crystal & symmetry & case & method & remark & result \\
\hline
Ag4Al3GaSe4Te4 & C2 & - & GGA-PBEsol & - & average distance from Al to its 4 nearest neighbors 2.518 Å; average distance from Ga to its 4 nearest neighbors 2.530 Å \\
CsCl-type cobalt aluminide & - & (110) slab, 8.0 Å thick & SevenNet-0 (machine-learned potential) & - & surface energy σ 2.0 J m-2 \\
ordered Mg0.5Zn0.5O & Cm & (010) slab, 5.0 Å thick & HSE06@PBE & - & electron affinity χ 3.3 eV \\
CN3Zr4 & Pm-3m & - & GGA-PBEsol & - & density 7.237 g/cc; mean nearest-neighbour (NN) spacing 2.290 Å; lattice parameter a 4.581 Å; average distance from N to its 6 nearest neighbors 2.290 Å; average distance from C to its 6 nearest neighbors 2.290 Å \\
CHf2N & P-3m1 & (10-10) slab, 8.2 Å thick & LDA & - & electronic density of states near the Fermi level (within about 0.2 eV) 0.601 states/eV per atom \\
ordered In0.75Al0.25N & P3m1 & carbon dopant on a nitrogen site (C_N) (site 3 of 4), 25% C doping & GGA-PBEsol & - & theoretical E_gap (HOMO-LUMO) 0.000 eV \\
O1-NiO2 & P-3m1 & neutral F interstitial, 27-atom cell & r2SCAN+rVV10 & - & net spin magnetic moment per cell 1 Bohr magnetons; maximum local spin moment 0.269 Bohr magnetons \\
HgMgS3Zn & P3m1 & (11-20) slab, 4.0 Å thick & GGA-PBE & - & VBM depth below vacuum 6.0 eV \\
Ta3Sb & Pm-3n & - & GGA-PBE & - & bulk modulus B 188 GPa \\
ordered Sc0.25Al0.75N & P-43m & - & LDA & - & theoretical band gap E_g 3.1 eV \\
silver pertechnetate (AgTcO4) & I41/a & (001) slab, 8.3 Å thick & GGA-PBE & doubtful: it includes the strain energy of another functional's geometry & surface energy σ 0.0 J m-2 \\
ordered Sc0.5Al0.5N & P4/mmm & - & GGA-PBE & - & density 4.066 g/cc; mean nearest-neighbour (NN) spacing 2.166 Å; average distance from Sc to its 6 nearest neighbors 2.169 Å; average distance from Al to its 6 nearest neighbors 2.169 Å \\
Ge2IrNi & Pmn21 & - & PET-OMat-S (machine-learned potential) & - & formation energy per atom -0.3 eV per atom \\
C2Hf3N2Ti & P4mm & - & GGA-PBE & - & formation energy per atom -1.3 eV per atom \\
CoFeNi8PdPt & Pm & - & GGA-PBE & - & cell volume per atom 12 Å3/atom \\
Fe2O5Sr3 & Immm & - & SevenNet-0 (machine-learned potential) & - & lowest ω_opt(Γ) (< 0 if imaginary) 56.54 cm^-1 \\